{"formula": "YMn2GeC", "sg": "Cmcm", "xc": "r2SCAN", "formation energy from the elements [eV atom⁻¹]": -0.45}
{"formula": "AlB2-type VB2", "sg": "P6/mmm", "measured": "density 5 g/cm³ (specific gravity), cohesive energy 438.2 kcal/mol (derived from formation enthalpy at 298 K)", "xc": "r2SCAN", "calculated density [g/cc]": 5.18, "atomization energy per atom [eV atom⁻¹]": 6.46, "density of states at the Fermi level [per eV per atom]": 0.394}
{"formula": "Cu3VO5", "sg": "P-1", "xc": "r2SCAN+U", "remark": "the magnetic order is undecided", "net magnetic moment μ [μB per atom]": 0.00}
{"formula": "ScPdB", "sg": "Pmmm", "xc": "r2SCAN", "calculated density [g/cc]": 6.70, "atomization energy per atom [eV atom⁻¹]": 5.59, "density of states at the Fermi level [per eV per atom]": 0.30}
{"formula": "TiGeMoO6", "sg": "Pna2_1", "xc": "r2SCAN+U", "largest local moment [μ_B]": 1.07, "saturation magnetization [T]": 0.00, "energetic preference for ferromagnetism over the lowest-lying alternative ordering [meV per magnetic atom]": -75}
{"formula": "antifluorite Be2C", "xc": "HSE06", "calculated smallest direct gap [eV]": 5.14}
{"formula": "La2SbO5", "sg": "P2_1", "xc": "r2SCAN+rVV10", "cell volume per atom [Å^3/atom]": 15.5}
{"formula": "GaAlTe2", "sg": "P2_1", "xc": "r2SCANh", "calculated smallest direct gap [eV]": 2.42, "calculated Eg^SOC [eV]": 2.35, "calculated density [g/cc]": 4.47, "decomposition energy ΔEd (compound minus competing phases) [meV atom⁻¹]": -5}
{"formula": "ZnMn3O4", "sg": "P-43m", "xc": "r2SCAN+U", "largest local moment [μ_B]": 4.02, "saturation magnetization [T]": 0.00, "energetic preference for ferromagnetism over the lowest-lying alternative ordering [meV per magnetic atom]": -131}
{"formula": "NaNiMn12Fe3W6O36", "sg": "P1", "xc": "r2SCAN+U", "formation energy from the elements [eV atom⁻¹]": -2.03}
{"formula": "CaFe3O4", "sg": "I-42m", "xc": "HSE06", "calculated smallest direct gap [eV]": 2.54}
{"formula": "Mn3AlAs3", "sg": "Cm", "xc": "r2SCAN+rVV10", "remark": "the magnetic order is undecided", "largest local moment [μ_B]": 4.15, "saturation magnetization [T]": 0.39, "energetic preference for ferromagnetism over the lowest-lying alternative ordering [meV per magnetic atom]": -318}
{"formula": "Cr2CN", "sg": "C2/m", "xc": "r2SCAN", "decomposition energy ΔEd (compound minus competing phases) [meV atom⁻¹]": 143, "density of states at the Fermi level [per eV per atom]": 0.65}
{"formula": "Cr2SnSe5", "sg": "C2/m", "xc": "r2SCAN+rVV10", "cell volume per atom [Å^3/atom]": 22.7}
{"formula": "MgSc3GeN5", "sg": "P-1", "xc": "r2SCAN", "formation energy from the elements [eV atom⁻¹]": -1.40}
{"formula": "ThVO4", "sg": "I4_1/a", "xc": "HSE06", "calculated smallest direct gap [eV]": 2.68, "calculated density [g/cc]": 7.45, "decomposition energy ΔEd (compound minus competing phases) [meV atom⁻¹]": 34}
{"formula": "SnS2", "sg": "P6_3/mmc", "case": "(11-20)-oriented surface", "xc": "r2SCAN+rVV10", "remark": "perhaps lowered by a distortion", "surface energy per unit area [J/m²]": 0.38}
{"formula": "AlTiNS2", "sg": "Cm", "xc": "r2SCAN+rVV10", "cell volume per atom [Å^3/atom]": 15.6}
{"formula": "Y5B2", "sg": "Pmm2", "xc": "r2SCAN", "calculated density [g/cc]": 4.40, "decomposition energy ΔEd (compound minus competing phases) [meV atom⁻¹]": 49, "atomization energy per atom [eV atom⁻¹]": 4.93, "density of states at the Fermi level [per eV per atom]": 0.67}
{"formula": "AgZn2InTe4", "sg": "I-4", "xc": "r2SCAN+rVV10", "calculated density [g/cc]": 5.86, "decomposition energy ΔEd (compound minus competing phases) [meV atom⁻¹]": 7, "atomization energy per atom [eV atom⁻¹]": 2.82}
{"formula": "LiScO2", "sg": "I41/amd", "xc": "DD-RSH-CAM", "calculated DD-RSH-CAM Eg(min. direct) − Eg(fundamental) [eV]": 0.05}
{"formula": "wolframite-type InVO4", "xc": "r2SCANh", "net magnetic moment μ [μB per atom]": 0.00}
{"formula": "ZrGeSiO6", "sg": "P312", "xc": "r2SCAN", "net magnetic moment μ [μB per atom]": 0.00}
{"formula": "Mg2NbN3", "sg": "Ama2", "xc": "r2SCAN", "ε∞ (r2SCAN)": 4.30}
{"formula": "CaCu5-type LaNi5", "case": "double counting: fixed, kelvin: 600", "xc": "PBEsol+DMFT at 600 K with a fixed double counting", "magnetic-ion contribution to the states at the poorer edge of the DMFT gap (0 if there is no gap or a wide band sets it) [%]": 0.00}
{"formula": "L12 Fe3Ga", "sg": "Pm-3m", "xc": "r2SCAN", "bulk elastic modulus [GPa]": 175}
{"formula": "La2AgO4", "sg": "P2_1/c", "case": "double counting: following, bands: r2scan, kelvin: 600", "xc": "r2SCAN+DMFT at 600 K, paramagnetic", "largest long-time local moment (z component, paramagnetic DMFT) [μ_B]": 0.42, "max. local √⟨m_z²⟩ (DMFT) [μ_B]": 0.69}
{"formula": "Ti3AlP4", "sg": "Pm", "xc": "r2SCAN+rVV10", "cell volume per atom [Å^3/atom]": 16.5}
{"formula": "Ca2Cu5N3", "sg": "Amm2", "xc": "r2SCAN", "cell volume per atom [Å^3/atom]": 13.1}
{"formula": "GaTi3N4", "sg": "R-3m", "xc": "r2SCAN", "cell volume per atom [Å^3/atom]": 10.1}
{"formula": "La2FeS4", "sg": "P-1", "xc": "HSE06+D3", "calculated band gap [eV]": 2.24}
{"formula": "MnCoSi2", "sg": "P2_1", "xc": "r2SCAN", "calculated density [g/cc]": 6.35, "decomposition energy ΔEd (compound minus competing phases) [meV atom⁻¹]": 51, "atomization energy per atom [eV atom⁻¹]": 4.69, "density of states at the Fermi level [per eV per atom]": 0.30}